1. RuRhAgAl (F-43m), neutral Ru vacancy, 32-atom cell: PBE density of states within about 0.4 eV of the Fermi energy 1.043 states/eV per atom
2. rhombohedral InBP2 (R3m, #160): r2SCAN density of states within about 0.4 eV of the Fermi energy 0.074 states/eV per atom
3. hexagonal indium metal (In) (P63/mmc, #194), substitutional Sn impurity (Sn_{In}) (site 2 of 2), 2.78% Sn doping: PBE density of states within about 0.4 eV of the Fermi energy 0.475 states/eV per atom
4. orthorhombic Co4SiGe (Pmc21, #26), Fe substitutional on Co (Fe_{Co}) (next to 8 Co, 3 Ge and 2 Si), 12.5% Fe doping: rSCAN density of states within about 0.4 eV of the Fermi energy 0.662 states/eV per atom, spin polarisation of the electronic states near the Fermi level -41.57 %, net spin magnetic moment per cell 7.362 μB, maximum site-projected spin moment 2.166 μB
5. rhombohedral tetraindium tritelluride (In4Te3) (R-3m, #166), neutral In-on-Te antisite (In_{Te}) (site 2 of 2), 28 atoms per supercell: PBE density of states within about 0.4 eV of the Fermi energy 0.401 states/eV per atom
6. Ti3Co3GeSi2 (P-62m), As substituting for Si, 16.7% As: LDA density of states within about 0.4 eV of the Fermi energy 0.733 states/eV per atom
7. hexagonal TiW2CN2 (P-6m2, #187), neutral W-on-Ti antisite (W_{Ti}), 24 atoms per supercell: PBE density of states within about 0.4 eV of the Fermi energy 0.152 states/eV per atom
8. triclinic MoAl5 (P-1, #2), neutral Al monovacancy (V_{Al}) (next to 10 Al and 2 Mo), 36 atoms per supercell: PBE density of states within about 0.4 eV of the Fermi energy 0.222 states/eV per atom
9. hexagonal Mn3Fe3SbP2 (P-6, #174): LDA density of states within about 0.4 eV of the Fermi energy 0.690 states/eV per atom, spin polarisation of the electronic states near the Fermi level -55.74 %, maximum site-projected spin moment 2.623 μB
10. orthorhombic Ti2NbN3 (Pmmm, #47), C substitutional on N (C_{N}) (site 3 of 4), 16.7% C doping: rSCAN density of states within about 0.4 eV of the Fermi energy 0.402 states/eV per atom
11. tetragonal CoAu (P4/mmm, #123): TPSS density of states within about 0.4 eV of the Fermi energy 1.021 states/eV per atom, spin polarisation of the electronic states near the Fermi level -71.33 %, maximum site-projected spin moment 1.858 μB, ΔH_mix from the Fm-3m end members Au and Co 255.1 meV/atom
12. monoclinic Ti5NbC3N3 (Cm, #8), Se substitutional on N (Se_{N}) (next to 2 Nb and 4 Ti), 11.1% Se doping: r2SCAN density of states within about 0.4 eV of the Fermi energy 0.337 states/eV per atom
13. Ga3PAsSb (P3m1), Te substituting for Sb, 1 in 4: PBE density of states within about 0.4 eV of the Fermi energy 0.144 states/eV per atom
14. titanium(IV) selenide (TiSe2), atomically thin sheet: RPBE density of states within about 0.4 eV of the Fermi energy 0.265 states/eV per atom
15. tetragonal La3In4Cl (I4/mcm, #140): LDA density of states within about 0.4 eV of the Fermi energy 0.424 states/eV per atom
16. Sn4Bi2Se7 (C2/m), Sb substituting for Sn (site 2 of 2), 25% Sb: LDA (VWN) (remark: doubtful) density of states within about 0.4 eV of the Fermi energy 0.253 states/eV per atom
17. Zr8C3N5 (P1), neutral N vacancy (site 5 of 5), 32-atom cell: PBEsol density of states within about 0.4 eV of the Fermi energy 0.269 states/eV per atom
18. trigonal GeGa2Sb2Te7 (P3m1, #156), neutral Te monovacancy (V_{Te}) (site 1 of 7), 36 atoms per supercell: r2SCAN (remark: doubtful: the average over energy may be far from the value at the Fermi level itself, and can even change the other way) density of states within about 0.4 eV of the Fermi energy 0.297 states/eV per atom
19. tetragonal Hf4CN2 (I-4m2, #119), neutral N monovacancy (V_{N}) (site 1 of 2), 35 atoms per supercell: PBE density of states within about 0.4 eV of the Fermi energy 0.490 states/eV per atom
20. trigonal CoAgCu2 (P3m1, #156): WC density of states within about 0.4 eV of the Fermi energy 0.718 states/eV per atom, spin polarisation of the electronic states near the Fermi level -56.48 %, maximum site-projected spin moment 1.716 μB
21. Zr2CS MAX phase (P63/mmc), neutral Zr vacancy, 32-atom cell: r2SCAN density of states within about 0.4 eV of the Fermi energy 0.240 states/eV per atom
22. cubic Mo6PtAl (Pm-3, #200), Si substitutional on Al (Si_{Al}), 1 of 4 replaced: PBE density of states within about 0.4 eV of the Fermi energy 0.664 states/eV per atom
23. cubic Mo6IrPt (Pm-3, #200): PBE density of states within about 0.4 eV of the Fermi energy 1.099 states/eV per atom
24. monoclinic Si3CGe2 (Cm, #8), neutral C-on-Ge antisite (C_{Ge}), 30 atoms per supercell: LDA density of states within about 0.4 eV of the Fermi energy 0.075 states/eV per atom